[r2SCAN] hafnium vanadium silicide (HfVSi) [P4/nmm], (001)-oriented surface, terminated by Hf over Si: outward relaxation of surface Hf atoms relative to the slab center = -0.20 Å
[r2SCAN] gadolinium silver silicide (GdAg₂Si₂) [I4/mmm], (112)-oriented surface, terminated by Si over GdAg₂: outward relaxation of surface Si atoms relative to the slab center = 0.03 Å
[r2SCAN] jadeite (NaAlSi₂O₆) [C2/c], (110)-oriented surface, terminated by O over AlO: outward relaxation of surface O atoms relative to the slab center = 0.08 Å
[r2SCAN] TbZn [Pm-3m], (110) surface, ending in TbZn over TbZn: outward relaxation of surface Zn atoms relative to the slab center = -0.15 Å, outward relaxation of surface Tb atoms relative to the slab center = 0.00 Å
[r2SCAN] calcium bismuth oxide (Ca₅Bi₃O₁₂) [P6̄2m], (101̄0)-oriented surface, terminated by O over O and CaBi: outward relaxation of surface O atoms relative to the slab center = -0.16 Å
[r2SCAN] Zn4P6N12Te [I-43m], (100) surface, ending in half a plane of P over 2 Zn: outward relaxation of surface P atoms relative to the slab center = 0.14 Å
[r²SCAN+rVV10] indium tin selenide (In₂SnSe₄) [C2/m], (201̄)-oriented surface, terminated by Se over In, Se and Sn: outward relaxation of surface Se atoms relative to the slab center = 0.14 Å
[r2SCAN] Fe5Ga2B2 [Cmce], (100) surface, ending in Ga over 2 Fe: outward relaxation of surface Ga atoms relative to the slab center = -0.19 Å
[r2SCAN] Al4 Cd1 P4 Se1 [R3m], (112̄0)-oriented surface, terminated by Al4 Cd1 P4 Se1 over Al4 Cd1 P4 Se1: outward relaxation of surface P atoms relative to the slab center = 0.10 Å, outward relaxation of surface Se atoms relative to the slab center = 0.59 Å, outward relaxation of surface Cd atoms relative to the slab center = -0.07 Å
[r2SCAN] Cr1 La1 O1 S2 [Pnma], (100)-oriented surface, terminated by S over Cr: outward relaxation of surface S atoms relative to the slab center = -0.13 Å
[r2SCAN] ordered Ga₁.₅Al₀.₅O₃ [R3̄], (0001)-oriented surface, terminated by Ga over 3 O and Al: outward relaxation of surface Ga atoms relative to the slab center = -0.66 Å
[r2SCAN] dysprosium rhodium germanide (DyRh₂Ge₂) [I4/mmm], (001)-oriented surface, terminated by a half-occupied layer of Dy over Ge: outward relaxation of surface Dy atoms relative to the slab center = -0.59 Å
[r2SCAN] lithium orthomolybdate (Li₂MoO₄) [R3̄], (213̄1)-oriented surface, terminated by Li over Li and O: outward relaxation of surface Li atoms relative to the slab center = -0.66 Å
[r2SCAN] Ge3 N1 Zr5 [P6₃/mcm], (101̄0)-oriented surface, terminated by Ge over Zr: outward relaxation of surface Ge atoms relative to the slab center = -0.02 Å
[r2SCAN] Ca2Au [Pnma], (001) surface, ending in Ca over Au, Ca and Ca: outward relaxation of surface Ca atoms relative to the slab center = -0.01 Å
[r²SCAN+rVV10] C₁₂H₁₀Eu₂O₁₆ [P1̄], (11̄0)-oriented surface, terminated by H over a half-occupied layer of O and H: outward relaxation of surface H atoms relative to the slab center = -0.40 Å